First-principles data

compound, space group, method, result
IrPt2Zn8, Immm, r2SCAN, calculated SOC-corrected band gap 0.00 eV
LiCo2Ge, Fm-3m, r2SCAN, average net Bader charge per Li atom 0.82 e; average net Bader charge per Co atom -0.29 e; average net Bader charge per Ge atom -0.25 e
Nb2Ru5GeB2, P4/mbm, r2SCAN, d_NN(Ru–B) 2.17 Å; d_NN(Ru–Ge) 2.56 Å; d_NN(Nb–B) 2.62 Å
SrSnSe2, Pmn21, r2SCAN+rVV10, E_hull 42 meV per atom; cohesive energy of the solid 4.09 eV/atom; ρ_calc 5.19 g cm⁻³; energy of formation including the spin-orbit interaction -1.385 eV/atom
Mg2Zn3Ga4, Fmmm, r2SCAN, L* value 94; a* (CIELAB colour) 1; CIE b* -1; chroma in the CIE L*a*b* colour space 1
Sr2Al2Si, C2/m, r2SCAN, mean Sr Bader volume 21.8 Å³; mean Al Bader volume 26.9 Å³; mean Si Bader volume 39.7 Å³
Ti8MnGe2, Immm, r2SCAN, Ge quadrupolar coupling magnitude 14.6 MHz; highest NQR transition frequency for Ge 2.26 MHz
Sc3MgN, C2/m, r2SCAN, saturation magnetization 0.11 T; Fermi-level spin polarization 1 %
Ag2Au4Ga, C2/m, r2SCAN, electronic density of states at the Fermi level N(E_F) 0.27 per eV per atom
LaPdSb, P63/mmc, r2SCAN+rVV10, maximum ρλ over the transport axes 112 ×10⁻¹⁶ Ω m²
MgRuGa, Amm2, r2SCAN, bulk modulus 134 GPa
IrNb15S32, P1, r2SCAN+rVV10, d_NN(Nb–S) 2.33 Å; d_NN(Ir–S) 2.39 Å
Na3Sc2InSe6, C2/m, r2SCAN, In quadrupolar coupling magnitude 5.56 MHz; highest NQR transition frequency for In 0.927 MHz
MgPd3Sb2, C2/m, r2SCAN, orbital-resolved DOS at E_F for Pd 4d (eV⁻¹ per Pd atom) 0.25; orbital-resolved DOS at E_F for Sb 5s (eV⁻¹ per Sb atom) 0.092; orbital-resolved DOS at E_F for Sb 5p (eV⁻¹ per Sb atom) 0.47
Ta2VSe2S4, Cm, HSE06, calculated minimum vertical gap between the valence and conduction bands 1.02 eV
TaVMo6, Cmmm, r2SCAN, G-modulus 113 GPa; Young's modulus 294 GPa; Poisson coefficient 0.31; ρ_calc 10.8 g cm⁻³; hydrostatic bulk modulus 256 GPa; elastic anisotropy (universal index) 0.36
Na3Y2RhO6, C2/m, r2SCAN, ΔH_f -2.44 eV/atom
CaScAs, I4/mmm, r2SCAN, d_NN(Sc–As) 2.91 Å; d_NN(Ca–As) 3.05 Å
KNa2NpO4, Fmmm, r2SCAN, magnitude of m_s(Np) with SOC 1.57 μ_B
V3Ru4Ga, Pmmm, r2SCAN, average interband ε₂ between 800 and 2500 nm 32
Sr4InS5, I4, r2SCAN+rVV10, orbital-resolved DOS at E_F for Sr 4d (eV⁻¹ per Sr atom) 0.037; orbital-resolved DOS at E_F for In 5s (eV⁻¹ per In atom) 0.65; orbital-resolved DOS at E_F for In 5p (eV⁻¹ per In atom) 0.076; orbital-resolved DOS at E_F for S 3p (eV⁻¹ per S atom) 0.098
Ir5ZnAl4, P4/mmm, r2SCAN, maximum ρλ over the transport axes 26.5 ×10⁻¹⁶ Ω m²
YSeF, Cmcm, r2SCAN, EFG tensor eigenvalue V_zz for Y -2.72 ×10²¹ V/m²; Y-site field-gradient asymmetry parameter 0.61; EFG tensor eigenvalue V_zz for Se -3.07 ×10²¹ V/m²; Se-site field-gradient asymmetry parameter 0.68; EFG tensor eigenvalue V_zz for F -2.00 ×10²¹ V/m²; F-site field-gradient asymmetry parameter 0.08
YRh5P2, Immm, r2SCAN, real part of the dielectric constant at a wavelength of 633 nm -3.1; imaginary part of the dielectric constant at a wavelength of 633 nm 23
C8H8N4S, P-1, r2SCAN+rVV10, calculated E_g 2.62 eV
BaNiIr2, R3m, r2SCAN, average net Bader charge per Ba atom 1.32 e; average net Bader charge per Ni atom -0.06 e; average net Bader charge per Ir atom -0.63 e
Ca3Ni6Sb5, Pmmn, r2SCAN, N(E_F) including spin-orbit coupling 0.59 per eV per atom
BaPdIn4, Pmma, r2SCAN, real part of the dielectric constant at a wavelength of 633 nm -8.3; imaginary part of the dielectric constant at a wavelength of 633 nm 26
Ca4RhSn8, Pmm2, r2SCAN, volume-normalized absorption cross section of a small nanosphere in water (400–700 nm) 22 μm²/μm³; volume-normalized absorption cross section of a small nanosphere in water (700–1350 nm) 3.7 μm²/μm³
La3Cu2Al3, Cmcm, r2SCAN, orbital-resolved DOS at E_F for La 5d (eV⁻¹ per La atom) 0.80; orbital-resolved DOS at E_F for La 4f (eV⁻¹ per La atom) 0.086; orbital-resolved DOS at E_F for Cu 3d (eV⁻¹ per Cu atom) 0.12; orbital-resolved DOS at E_F for Al 3p (eV⁻¹ per Al atom) 0.51
BaSr2Bi2, P-3m1, r2SCAN+rVV10, mean Ba Bader volume 32.5 Å³; mean Sr Bader volume 24.6 Å³; mean Bi Bader volume 68.6 Å³
Sc4AgP, F-43m, r2SCAN, d_NN(Sc–P) 2.62 Å; d_NN(Sc–Ag) 2.94 Å